Computed values

Crystal, Symmetry, Case, Theory, Remark, Substitution energy [eV]
zinc-blende AlP, "F-43m, #216", "As incorporated on the P sublattice, substitution level 1/16", DFT-r2SCAN, doubtful: it includes the strain energy of another functional's geometry, 0.28
Sn₂SeS₃, "R-3m, #166", "Te incorporated on the S sublattice, substitution level 1/12", DFT-r2SCAN, doubtful: it includes the strain energy of another functional's geometry, 0.81
Ge2Si3, Cm, "P substituting for Si (site 4 of 6), 1 in 18", SCAN, doubtful: it includes the strain energy of another functional's geometry, 0.49
IrCoCu₂Al₄, "Cmm2, #35", "Fe incorporated on the Cu sublattice, substitution level 1/8", DFT-PBEsol, -, 0.84
MgZnO₂, "Pm, #6", "Sb incorporated on the Mg sublattice (site 3 of 3), substitution level 1/6", SevenNet-l3i5 (machine-learned potential), -, 4.89
GaAlN₂, "Pmc2₁, #26", "Hg incorporated on the Ga sublattice, substitution level 1/8", revTPSS, doubtful: it includes the strain energy of another functional's geometry, 5.17
InGaN2, R3m, "Sn substituting for In, 1 in 7", PBE+D3(BJ), doubtful: it includes the strain energy of another functional's geometry, 0.36
NbRuAl2, I-4m2, "Pt substituting for Ru, 1 in 8", DFT-PBE, doubtful: it includes the strain energy of another functional's geometry, -0.52
H4PF, P63mc, "Se substituting for F, 1 in 6", PW91, doubtful: it includes the strain energy of another functional's geometry, 4.68
HfSiC₂, "P3m1, #156", "In incorporated on the Si sublattice (site 3 of 3), substitution level 1/9", MS2, doubtful: it includes the strain energy of another functional's geometry, 2.51
TaSi₃C₂Ge₂, "Cm, #8", "Al incorporated on the Si sublattice (site 1 of 3), substitution level 1/9", DFT-PBEsol, -, 0.13
Mg₂ScGa₃O₈, "Cm, #8", "Pb incorporated on the Ga sublattice (site 3 of 3), substitution level 1/6", DFT (LDA), doubtful: it includes the strain energy of another functional's geometry, 4.80
Si₅C₂Ge₃, "Cm, #8", "B incorporated on the C sublattice (site 1 of 2), substitution level 1/6", optB88-vdW, doubtful: it includes the strain energy of another functional's geometry, -1.53
MoZrS4, P-6m2, "Se substituting for S (next to 3 Mo), 1 in 16", PET-OMat-S (machine-learned potential), doubtful: it includes the strain energy of another functional's geometry, 0.14
Co₃NiSi₈, "Pmmm, #47", "Ga incorporated on the Si sublattice (next to 4 Co), substitution level 1/16", DFT-PBE, -, 0.62
In₂Ga₃PAs₄, "Cm, #8", "Fe incorporated on the Ga sublattice (site 2 of 3), substitution level 1/9", WC, doubtful: it includes the strain energy of another functional's geometry, 1.82
TaMoS₄, "P-6m2, #187", "W incorporated on the Mo sublattice, (0001)-oriented, in-plane biaxial strain of +1%, 1 of 4 sites doped", DFT-PBE, doubtful: it includes the strain energy of another functional's geometry, 0.11
TiSe₂, -, "Hf incorporated on the Ti sublattice in a sheet, substitution level 1/12", DFT-PBE, -, -0.52
KMo₂AgC₂, "P-6m2, #187", "Pt incorporated on the Ag sublattice, substitution level 1/4", RPBE, doubtful: it includes the strain energy of another functional's geometry, -0.80
perovskite KMgF3, Pm-3m, "Sb substituting for Mg, 1 in 7", MACE-MPA-0 (machine-learned potential), -, 6.30
Ge₅Si₁₁, "Pm, #6", "Sb incorporated on the Ge sublattice (site 3 of 5), substitution level 1/10", rVV10, doubtful: it includes the strain energy of another functional's geometry, 1.11
CuAu-ordered Ga₂SbAs, "P-4m2, #115", "Zn incorporated on the Ga sublattice, substitution level 1/16", MACE-MPA-0 (machine-learned potential), -, 0.11
InF3, R-3c, "Sn substituting for In, 1 in 8", DFT-PBE, -, 1.05
15R-SiC, -, "P incorporated on the C sublattice (site 1 of 5), substitution level 1/20", DFT-r2SCAN, doubtful: it includes the strain energy of another functional's geometry, 2.96
GeFe2O4, I41/amd, "In substituting for Ge, 1 in 4", DFT-PBEsol, doubtful, 0.43
Ga₄As₃P, "P-43m, #215", "Ge incorporated on the Ga sublattice, substitution level 1/16", PET-OMat-S (machine-learned potential), -, 0.99
HfTiSi₂, "Pmc2₁, #26", "Ag incorporated on the Ti sublattice, substitution level 1/8", MACE-MPA-0 (machine-learned potential), -, 2.73
Ru₂Pt, "R32, #155", "Cu incorporated on the Ru sublattice (next to 6 Pt and 6 Ru), substitution level 1/16", DFT-r2SCAN, -, 0.38
NiAg₂Cu₂Al₅, "Cm, #8", "Zn incorporated on the Al sublattice (next to 4 Ag, 1 Cu and 1 Ni), substitution level 1/15", DFT-PBEsol, -, 0.28
diamond-cubic Ge, Fd-3m, "Si substituting for Ge, 1 in 32", DFT-r2SCAN, -, 0.04
CsCaH₃, "R-3m, #166", "Lu incorporated on the Ca sublattice, (111) biaxial strain ε_∥ = -1% (ordered-cell indexing), 1 of 7 sublattice sites", AM05, doubtful: it includes the strain energy of another functional's geometry, 0.95
Ge2SbGaTe5, P3m1, "Zn substituting for Ga, 1 in 4", DFT (LDA), doubtful: it includes the strain energy of another functional's geometry, 0.09